* BaIn2P2 (R-3m): HSE06 hybrid DFT calculated band gap 0.6 eV
* α-Si3N4, +1.5% isotropic strain within the (11-20) plane: HSE06+BSE refractive index at 589 nm with excitons 2.108; vs measured: unstrained Si3N4 (α, P31c): refractive index = 2.1 (single crystal)
* CsRb2Bi (Fm-3m): MS2 energy of formation -0.3 eV/atom
* MgScZnSn (F-43m): r2SCAN meta-GGA (remark: without LO-TO splitting) top optical phonon 205 cm-1